{"formula": "gas-phase reaction Ti(NH2)(OMe)3 → Ti(OMe)3 + NH2", "xc": "a collision-limit estimate on r²SCAN-D4//PBE0-D3(BJ)", "remark": "not checked against measurements", "upper bound on log10(k∞/s⁻¹) at 200 °C": -19.0, "upper bound on log10(k∞/s⁻¹) at 300 °C": -12.4, "upper bound on log10(k∞/s⁻¹) at 400 °C": -7.8}
{"formula": "gas-phase reaction AlH3(py) → AlH3 + pyridine", "case": "py: pyridine", "xc": "a collision-limit estimate on ωB97M(2)//PBE0-D3(BJ)", "remark": "not checked against measurements", "upper bound on log10(k∞/s⁻¹) at 200 °C": 3.3, "upper bound on log10(k∞/s⁻¹) at 300 °C": 5.7, "upper bound on log10(k∞/s⁻¹) at 400 °C": 7.4}
{"formula": "gas-phase reaction Cu(hfac) → Cu + hfac", "case": "hfac: hexafluoroacetylacetonato", "xc": "a collision-limit estimate on CCSD(T)//PBE0-D3(BJ)", "remark": "not checked against measurements; the program warned about an electronic state", "upper bound on log10(k∞/s⁻¹) at 200 °C": -25.1, "upper bound on log10(k∞/s⁻¹) at 300 °C": -17.6, "upper bound on log10(k∞/s⁻¹) at 400 °C": -12.4}
{"formula": "the gas-phase reaction [AlMe2(OAc)]2 → 2 AlMe2(OAc)", "xc": "a collision-limit estimate on PBE0-D3(BJ)", "remark": "not checked against measurements", "upper bound on log10(k∞/s⁻¹) at 200 °C": 5.1, "upper bound on log10(k∞/s⁻¹) at 300 °C": 7.4, "upper bound on log10(k∞/s⁻¹) at 400 °C": 9.1}
{"formula": "gas-phase reaction LaCp2(SH) → LaCp2 + SH", "xc": "a collision-limit estimate on ωB97M-V//PBE0-D3(BJ)", "remark": "not checked against measurements", "upper bound on log10(k∞/s⁻¹) at 200 °C": -27.0, "upper bound on log10(k∞/s⁻¹) at 300 °C": -19.2, "upper bound on log10(k∞/s⁻¹) at 400 °C": -13.7}
{"formula": "gas-phase reaction RhCl(PF3)2 → RhCl(PF3) + PF3", "xc": "a collision-limit estimate on CCSD(T)//PBE0-D3(BJ)", "remark": "not checked against measurements; spin-orbit coupling is treated only roughly; a ground state's spin is unsure", "upper bound on log10(k∞/s⁻¹) at 300 °C": -0.1, "upper bound on log10(k∞/s⁻¹) at 400 °C": 2.8}
{"formula": "gas-phase reaction Pt(CO)3(CNMe) → Pt(CO)2(CNMe) + CO", "case": "CNMe: methyl isocyanide", "xc": "a collision-limit estimate on ωB97M(2)//PBE0-D3(BJ)", "remark": "not checked against measurements", "upper bound on log10(k∞/s⁻¹) at 300 °C": 12.9}
{"formula": "gas-phase reaction BF3(py) → BF3 + pyridine", "case": "py: pyridine", "xc": "a collision-limit estimate on ωB97M(2)//PBE0-D3(BJ)", "remark": "not checked against measurements", "upper bound on log10(k∞/s⁻¹) at 200 °C": 7.2, "upper bound on log10(k∞/s⁻¹) at 300 °C": 9.1, "upper bound on log10(k∞/s⁻¹) at 400 °C": 10.4}